DFT results

Task: estimate the r2SCAN meta-GGA result for ordered Zn<sub>0.5</sub>Cd<sub>0.5</sub>S<sub>0.5</sub>Se<sub>0.5</sub> [Pm, #6] (-2% uniaxial strain along [010]).
Answer: cell length a 7.163 Å, lattice parameter b 3.972 Å, length of lattice vector c 7.169 Å, ρ 5.042 g/cc, mean nearest-neighbour (NN) spacing 2.425 Å and minimum first-shell coordination distance d<sub>min</sub> of Cd 2.531 Å

Task: estimate the PBE+D3(BJ) result for ordered WSe<sub>1.25</sub>Te<sub>0.75</sub> [P3m1, #156].
Answer: cell length a 3.360 Å, length of lattice vector c 26.27 Å, ρ 9.782 g/cc, mean nearest-neighbour (NN) spacing 2.587 Å, minimum first-shell coordination distance d<sub>min</sub> of Se 2.542 Å and distance from Se to its farthest first-shell neighbor 2.553 Å

Task: estimate the PBE+U result for Eu<sub>3</sub>Pd<sub>4</sub>Cd<sub>8</sub> [Fm-3m, #225].
Answer: cell length a 13.98 Å

Task: estimate the GGA-PBEsol result for CrMoCN [P-6m2, #187].
Answer: cell length a 2.767 Å, length of lattice vector c 10.84 Å, ρ 8.040 g/cc, mean nearest-neighbour (NN) spacing 2.057 Å, minimum first-shell coordination distance d<sub>min</sub> of C 2.030 Å and distance from C to its farthest first-shell neighbor 2.158 Å